First-principles data

HSE06 gives IrRbKCsH6 (F-43m) (remark: doubtful: it includes the strain energy of another functional's geometry) an alloy formation enthalpy from the Fm-3m parent compounds Cs2RbIrH6 and K2RbIrH6 of 7.591 meV atom⁻¹.